Calculated properties

MS0 gives Ba substituting for Ca in Ca2SnO4 (space group Pbam) (1 in 8) (remark: doubtful: it includes the strain energy of another functional's geometry) a substitution energy E_sub of 1.45 eV. LDA predicts that the point defect Ge_Ti in cubic dititanium carbide (1 in 32) (remark: doubtful: it includes the strain energy of another functional's geometry) has a substitution energy E_sub of 2.67 eV. r2SCAN gives the point defect Zn_In in ordered In0.25Ga0.75P (space group Amm2) (1 in 4) a substitution energy E_sub of 0.49 eV. PBEsol gives the point defect H_O (site 2 of 5) in LSO (space group P2_1/c) (1 in 20) a substitution energy E_sub of 6.57 eV. rev-vdW-DF2 gives the point defect B_Ge in GeAs2Te4 (space group R-3m) (1 in 4) a substitution energy E_sub of 2.40 eV. TM predicts that the point defect Mo_Zn in zinc-blende ZnS (1 in 16) (remark: doubtful: it includes the strain energy of another functional's geometry) has a substitution energy E_sub of 3.60 eV. HSE06 gives Sn substituting for Bi (site 4 of 4) in Bi8Te3 (space group C2/m) (1 in 24) (remark: doubtful: it includes the strain energy of another functional's geometry) a substitution energy E_sub of 0.35 eV. LDA gives the point defect Bi_Te (site 4 of 4) in Pb7SSe2Te4 (space group P1) (1 in 8) a substitution energy E_sub of 1.28 eV. OFR2 gives Pb substituting for Si (site 1 of 7) in Sn4Ge5Si7 (space group Cm) (1 in 14) (remark: doubtful: it includes the strain energy of another functional's geometry) a substitution energy E_sub of 0.85 eV. PET-OMat-S (machine-learned potential) predicts that the point defect Fe_Ti in AlCu2Ti (space group Fm-3m) (1 in 8) has a substitution energy E_sub of 1.30 eV. PBEsol gives the point defect Ag_Ti in Al2Co4NbTi (space group P-4m2) (1 in 4) (remark: doubtful) a substitution energy E_sub of 1.26 eV. MS1 predicts that Sn substituting for Al in TiCo2Al2 (space group I4/mmm) (1 in 10) (remark: doubtful: it includes the strain energy of another functional's geometry) has a substitution energy E_sub of 0.51 eV. r2SCAN+rVV10 predicts that the point defect Bi_Sn in Sn3BaO4 (space group P-62c) (1 in 12) (remark: doubtful: it includes the strain energy of another functional's geometry) has a substitution energy E_sub of 1.93 eV. PBEsol gives the point defect Ga_Al (next to 4 Al and 8 Ti) in Al4TaTi3 (space group P4/mmm) (1 in 16) a substitution energy E_sub of -0.23 eV. PBEsol predicts that the point defect Er_Mo in beta-molybdenum digermanide (1 in 9) has a substitution energy E_sub of 0.56 eV. MACE-MPA-0 (machine-learned potential) gives the point defect Sn_Si in ordered ZnGe0.5Si0.5P2 (space group I-4) (1 in 4) a substitution energy E_sub of 0.83 eV. PBEsol predicts that the point defect Nb_Ti (next to 3 C) in Al2Ti5C2N (space group R-3m) (1 in 20) has a substitution energy E_sub of 0.32 eV. HSE06 gives the point defect Sn_Hf in NaCl-type hafnium carbide (1 in 16) (remark: doubtful: it includes the strain energy of another functional's geometry) a substitution energy E_sub of 6.22 eV. MACE-MPA-0 (machine-learned potential) gives the point defect Cd_Zn in chalcopyrite zinc silicon arsenide (1 in 8) a substitution energy E_sub of 0.41 eV. r2SCAN gives the point defect Nb_Al (6-fold site) in Al3Pt2 (space group P-3m1) (1 in 18) a substitution energy E_sub of 2.52 eV. AM05 gives the point defect La_Sc in RuScK2O6 (space group Fm-3m) (1 in 4) (remark: doubtful: it includes the strain energy of another functional's geometry) a substitution energy E_sub of 1.64 eV. LDA gives Nb substituting for Mo in Mo2CSi (space group P-6m2) (1 in 18) (remark: doubtful: it includes the strain energy of another functional's geometry) a substitution energy E_sub of -0.11 eV. r2SCAN+rVV10 predicts that the point defect Ti_Y in YSrF5 (space group C2/c) (1 in 4) (remark: doubtful: it includes the strain energy of another functional's geometry) has a substitution energy E_sub of 3.52 eV. BEEF-vdW predicts that the point defect C_N (1-fold site) in lithium azide (space group R-3m) (1 in 24) has a substitution energy E_sub of 2.44 eV.